Simulation summary

He hopping between interstitial positions in hexagonal Ti (P6₃/mmc) (rate-limiting transition state for 3D diffusion, He adjacent to 4 Ti) was studied in DFT (r2SCAN), where its minimum He-Ti distance equals 1.91 Å, its d(He–nearest ideal Ti site) equals 1.73 Å and its He jump distance equals 2.32 Å.